| compound | symmetry | case | theory | remark | result |
|---|---|---|---|---|---|
| three-step thermal ALD of CoAl on the Al/Co-terminated (110) surface of CoAl with CoCl$_2$, Al(N(CH$_3$)$_2$)3 and H$_2$ dosed in that order | - | doses: 10 Pa for 2 s then 100 Pa for 10 s then 100 Pa for 10 s, with 5 s purges | a mean-field microkinetic model on rev-vdW-DF2 (worse than guessing on published processes) | this model missed its lab check; growth from the precursor alone may be false; self-limited growth, off the film's composition, with solid C favoured; growth may be false, as a reactant would probably just condense | net Al loading per cycle at T = 100 °C 0.026 atoms/nm²; net Co loading per cycle at T = 100 °C 9.5 atoms/nm² |
| amorphous InGaZnO4 of low density (5.24 g/cm³) | - | Ga atom (bonded to 4 O; 1.84 Å from the defect) at an O vacancy (charge 0; the missing O was bonded to 1 In, 2 Ga and 1 Zn; nearest metals Zn at 1.7 Å, Ga at 1.8 Å, Ga at 1.9 Å, In at 2.5 Å and Zn at 3.7 Å) | r²SCAN | such values missed their lab check; a learned potential made the glass | ⁷¹Ga quadrupolar coupling constant C_Q -11.8 MHz; η (EFG) 0.84 |
| Mg and Hf co-doped wurtzite AlN (8.33% and 8.33% of cation sites, respectively) | - | (0001) thin film under 0% biaxial strain, one quasirandom Al$_{40}$Mg$_4$Hf$_4$N$_{48}$ supercell | r²SCAN | the same calculation in r2SCAN+rVV10 missed its lab check | optical dielectric constant normal to the c-axis 4.47; ε$_∞$,∥ 4.72 |
| diamond cubic silicon | - | $\mathrm{B_{Si}}$–$\mathrm{Cr_{i}}$ complex, charge 0, spin 5/2, about C3v symmetry, nucleus: B with 4 Si at 2.07 to 2.17 Å and 1 Cr at 2.25 Å, part of the defect, 2.25 Å from the atom with the most spin | HSE06 | in a test radical the isotropic part was over 25% off the all-electron value | smallest-magnitude principal value of the ¹¹B hyperfine tensor -4.48 MHz; intermediate-magnitude principal value of A(¹¹B) -7.27 MHz; largest-magnitude principal value of the ¹¹B hyperfine tensor -7.27 MHz; core contribution to A$_{iso}$(¹¹B) -0.68 MHz |
| A-lanthanum(III) oxide | - | $\mathrm{V_{O}}$ center, on O bonded to 6 La at 2.73 Å on average, magnetization 1 μB per cell at charge +1 and 0 μB per cell at charge 0 | HISS | such values missed their lab check | full width at half maximum of the emission band at 0 K for electron capture at charge +1 0.40 eV |
| C dangling bond (backed by three Si, a C adatom over a second-layer C) near the interface of nitrided SiO2 on the polar faces of 4H-SiC | - | 0.5 Å into the amorphous SiO2 from interface 1, the Si face, (0001), of 4H-SiC against nitrided SiO2, total charge +1, reaction: C-H + H in a bond of the channel → bare C + H2 | HSE06 | one path at one site in one model; the bonds that change differ from those named; an end point may not be fully relaxed; more than one step, with one saddle converged; this method missed its lab check | energy of the transition state relative to the neutral dangling bond alone, H2 in the gas and a hole at the valence edge of 4H-SiC -1.14 eV |
| atomic O adsorbed on Ru(0001) precovered with 5.9 N per nm² | - | 1.02 nm² cell | optB88-vdW//rev-vdW-DF2 | the same calculation in rev-vdW-DF2 missed its lab check on clean surfaces | formation energy w.r.t. H$_2$O(g) + H$_2$(g) 0.10 eV; adsorption energy difference from the bare surface (positive if weaker) 0.79 eV |
| wurtzite gallium(III) nitride | - | $\mathrm{O_{i}}$ center | r²SCAN | - | nearest-neighbour O–N distance, charge state +1 1.35 Å; nearest-neighbour O–N distance, charge state 0 1.45 Å; nearest-neighbour O–Ga distance, charge state -2 1.91 Å |
| amorphous In-Ga-Zn-O (In:Ga:Zn = 1:3:2) | - | Ga atom (bonded to 5 O at 1.86 to 2.09 Å), defect-free quenched configuration #5 | r2SCAN with semicore states | such values missed their lab check; a learned potential made the glass | ⁷¹Ga quadrupolar coupling constant C_Q 14.6 MHz |
| the gas-phase dissociative ionization e⁻ + AsF5 → AsF4⁺ + F + 2 e⁻ | - | - | ωB97M-V//ωB97X-D3(BJ) | not checked against measurements | thermodynamic threshold energy at 0 K 13.72 eV |
| ScGe (scandium monogermanide) | Cmcm, No. 63 | unit cell chosen so that c < a < b | RPBE + Boltzmann transport with electron-phonon scattering | the same calculation in r2SCAN missed its lab check | phonon-limited electrical resistivity along a at 295 K 65.7 μΩ cm; phonon-limited electrical resistivity along b at 295 K 35.3 μΩ cm; phonon-limited electrical resistivity along c at 295 K 11.9 μΩ cm; 295 K lattice-scattering resistivity ρ$_{ph}$ (harmonic mean over the three principal axes) 23.5 μΩ cm; electron mean free path at 295 K, ρλ/ρ$_{ph}$ 7.48 nm |
| the gas-phase dissociation B(tBu)Cl2⁻ → B(tBu)Cl⁻ + Cl | - | - | ωB97M-V//ωB97X-D3(BJ) | not checked against measurements | reaction energy for dissociation at 0 K 4.64 eV |